Calculated properties

Formula & Symmetry & Functional & Total magnetic moment per atom [μ_B/atom] \\
\hline
CeTi2O6 & #12 & DFT-PBE & 0.00 \\